First-principles data

At the r2SCAN level, interstitial B in wurtzite BeO (P63mc) (remark: the spin is unsure; a lower state may be missing; the guest may have taken a host atom's site) shows a unpaired electrons (charge +3) of 0.0.

According to r²SCAN ΔSCF, C on O's site next to Zr on Hf's site in monoclinic HfO2 (P21/c) (charge -2, on the O site with 4 Hf at 2.14 to 2.25 Å, atom: Zr with 6 O at 2.09 to 2.29 Å and 1 C at 2.10 Å, part of the defect) (remark: such values missed their lab check, which had only other elements; less sure, as charge may have moved towards the hole) has a core-level Zr 3d binding-energy shift (relative to Zr on Hf's site at charge 0) of -1.71 eV and a final-state (screening) part of the Zr 3d shift (relative to Zr on Hf's site at charge 0) of -0.38 eV.

At the r²SCAN+rVV10//rev-vdW-DF2 level, MoCp(CO) adsorbed on Mo(321) (remark: the same calculation in rev-vdW-DF2 missed its lab check) shows a formation energy (against Mo(s), CH4(g), H2O(g) and H2(g)) of 4.40 eV.

According to r²SCAN ΔSCF on r²SCAN+rVV10 geometries, a surface O atom (bonded to Ga and In, and to Si of the adsorbate; 0.1 Å below the adsorbate-free surface's top heavy atom) beside intact adsorbed trisilylamine on bare amorphous InGaZnO4 (coverage 0.86 per nm²) (remark: its lab check passed, but had no case like this; one small patch, and a learned potential made the glass; at best metastable, as a reacted form is lower) has a core-level O 1s binding energy (from the vacuum level of the adsorbate-free surface, calibrated to one measured line) of 536.91 eV, a core-level O 1s binding-energy shift (relative to the substrate's own line) of 0.87 eV, an initial-state part of the O 1s shift (relative to the substrate's own line) of 0.49 eV and a final-state (screening) part of the O 1s shift (relative to the substrate's own line) of 0.38 eV.

According to PBEsol on r²SCAN+rVV10 geometries, a rutile cell of 16 TiO2 formula units with 2 Ti replaced with Al and 1 O atom removed (single quasirandom supercell with Cm symmetry at zero stress, a ≤ b along the ideal rutile axes) (remark: this method missed its lab check) has an optical permittivity along a of 6.36, an optical permittivity along b of 6.36 and an optical permittivity along c of 7.51.

At the rev-vdW-DF2 level, the reaction cyclo[C(CH3)CH2CH2CHCH]* → MeCpH* + H* on Ru(0001) (MeCpH: 1-methylcyclopentadiene) shows a C-H distance in the transition state (breaking bond) of 1.41 Å, a magnitude of the transition state's imaginary frequency (rigid slab) of 635 cm-1, a net Bader charge on the adsorbate in the transition state of -0.32 e and a zero-point correction to the forward barrier of -0.11 eV.

According to r²SCAN+rVV10, ZnEt2 adsorbed on Ir(111), with a quarter layer of O in fcc hollows (2×2) (coverage 0.98 per nm², reacted: split into ZnC2H5 (on Ir) and C2H5 (on Ir), 1 Zn-C bond opened) has a shortest bond from adsorbate Zn to surface Ir of 2.58 Å and a shortest bond from adsorbate C to surface Ir of 2.13 Å.

According to HSE06-D3(BJ)//r²SCAN+rVV10, the reaction SiH2(g) → SiH2* (addition to dangling bonds; the Si atom bridges the two sites) at the two atoms of one dimer (bare Ge and bare Ge) on adsorbate-free Si(001)-(2×1) (surface cell area 2.36 nm²) (remark: not checked against measurements; a structure isn't fully relaxed) has a reaction energy (from the separated reactants to the product) of -3.20 eV.

According to PBEsol (partly with r²SCAN force constants) + T-matrix and Boltzmann transport, Ga-site Zn in α-Ga2O3 (R-3c, No. 167) (charge state -1, free-carrier scattering neglected, directionally averaged) (remark: the same calculation in r2SCAN missed its lab check on dopants that give free carriers; the defect's scattering is probably a little low) has a threshold defect concentration (lowering the lattice thermal conductivity at 300 K by 10%) of 4.7e+20 cm⁻³.

At the a collision-limit estimate on ωB97M-V//PBE0-D3(BJ) level, the gas-phase reaction MoO2Cl2(NCMe) → MoO2Cl2 + MeCN (NCMe: acetonitrile) (remark: not checked against measurements; at the collision or kT/h limit) shows a log10 of an upper bound on the high-pressure rate constant in s⁻¹ (200 °C) of 13.0.

At the r²SCAN on r²SCAN+rVV10 geometries level, a C atom (in C14H17Ru; bonded to H and 2 C, and to Ru of the surface) of reacted Ru(EtCp)2 (split into C14H17Ru (on Al and Ru) and H (on Ru)) on clean (110) surface of RuAl (areal coverage of 1.00 per square nanometer) (remark: other products may be lower) shows a Bader charge of C (ground state) of -0.12 e, a Bader charge of C (with the core hole, counting its charge) of -1.14 e and an adsorbate's gain of Bader electrons with the core hole (which overstates the charge transfer) of 0.89.

According to scalar-relativistic r²SCAN, the isolated neutral P–Ge diatomic system (lowest state found, a positive value means Ge is the positive end of the dipole) has a dipole moment (1.8 Å apart) of 1.15 D and a dipole moment (2 Å apart) of 1.44 D.

At the transition-state theory on RPBE//r²SCAN+rVV10 level, the reaction SiH3Cl(g) → SiH2Cl* + H* (dissociative adsorption) at the two atoms of one dimer (bare Si and bare Si) on adsorbate-free Si(001)-(2×1) (surface cell area 2.36 nm²) (remark: r2SCAN+rVV10 missed its lab check on barriers) shows a log10 of the rate of crossing the barrier in s⁻¹ (from the gas at 1 Torr, per free site, 400 °C) of 0.1, a log10 of the rate of crossing the barrier in s⁻¹ (from the gas at 1 Torr, per free site, 600 °C) of 0.5, a log10 of the rate of crossing the barrier in s⁻¹ (from the gas at 1 Torr, per free site, 800 °C) of 0.8 and a log10 of the rate of crossing the barrier in s⁻¹ (from the gas at 1 Torr, per free site, 1000 °C) of 1.0.

At the r²SCAN+rVV10 level, wurtzite AlN with Sc on 27.1% of the cation sites ((0001) film at 0% biaxial strain, one quasi-random Al35Sc13N48 cell) shows a density of 3.369 g/cm³, an effective polar phonon frequency (perpendicular to c) of 624 cm-1 and an effective polar phonon frequency (along c) of 516 cm-1.

At the RPBE at r²SCAN's lattice level, the Na-H pair (Na(Zn)–H(i)) in B4 ZnO (charge 0, Cs symmetry, local vibrational mode: the 2nd highest of 4, a bend or wag of H across its bond to O) shows a harmonic wavenumber of 865 cm-1.

At the r2SCAN level, diffusion of interstitial P in beta-Si3N4 (path: the lowest for long-range travel along one line, charge -1) (remark: not checked against measurements) shows a migration barrier of 0.74 eV, a migration volume (positive if pressure raises the barrier) of -1.7 Å³, a slope of the migration barrier with tensile biaxial strain in the (001) plane of 47 meV/%, a slope of the migration barrier with tensile strain under uniaxial stress along [100] (minimum over orientations) of -60 meV/% and a slope of the migration barrier with tensile strain under uniaxial stress along [100] (maximum over orientations) of 109 meV/%.

According to r²SCAN+rVV10, AlCl3 adsorbate on 4H-SiC(0001) with a complete Si–OH termination layer (undissociated, 1.02 molecules/nm²) (remark: an idealized termination) has a net Bader charge on the adsorbate of 0.15 e and a vacuum level shift on adsorption of 1.80 eV.

According to ωB97X-D3(BJ), gaseous WO2Br⁺ (singlet, cation of: bromodioxotungsten) has a W-O distance (center to ligand) of 1.666 Å, a W-Br distance of 2.330 Å, a Br-W-O angle of 107 degrees and a O-W-O angle of 105 degrees.

According to r²SCAN+rVV10, the short-circuited MoSi2/o-Hf0.5Zr0.5O2/MoSi2 heterostructure (polar Pca2_1 phase, Si-terminated electrodes, all layers (001)-oriented) (8 cation planes thick, ordered alloy, tetragonal MoSi2 strained to fit the film, abrupt single-domain model, polarization counted from cubic fluorite) (remark: this method missed its lab check; includes any change in the interface's bonding) has a change in the electron barrier on polarization switching (pointing away from the electrode minus toward it) of -0.68 eV, a change in the electron barrier on polarization switching (pointing away from the electrode minus toward it, scaled to a thick film) of -0.57 eV and an effective screening length of -0.046 Å.

According to DD-RSH-CAM + a hydrogenic model with r²SCAN's band mass, Sb on a lattice site in t-Te (remark: an unsure finite-size correction; spin-orbit coupling matters here, and is left out; this method missed its lab check) has a transition level above valence band (0/-1) of 0.00 eV and a transition level below conduction band (0/-1) of 0.44 eV.

At the CCSD(T)//PBE0-D3(BJ) level, the gas-phase reaction Al(NMe2)(OiPr)2 → Al(OiPr)2 + NMe2 (remark: not checked against measurements) shows a bond dissociation enthalpy at 298 K of 391.9 kJ/mol.

At the ωB97M-V//ωB97X-D3(BJ) level, the gas-phase dissociation IrMe⁺ → Ir⁺ + CH3 (remark: not checked against measurements; a ground state's spin is unsure) shows a dissociation energy at 0 K of 3.41 eV.

According to PBE0-D3(BJ)//ωB97X-D3(BJ), the gas-phase dissociation Sc(vinyl)Cl2 → Sc(vinyl)Cl + Cl (remark: not checked against measurements) has a bond dissociation energy at 0 K of 5.21 eV.

At the PBEsol level, a single W atom adsorbed on TiN(111) with a monolayer of NH in the positions the next N layer would occupy (not reacted with the substrate) (remark: the same calculation in r2SCAN+rVV10 missed its lab check; rests on an intact structure that is metastable against reacting with the surface; an idealized termination) shows a binding energy against the free atom (positive if bound) of 5.48 eV.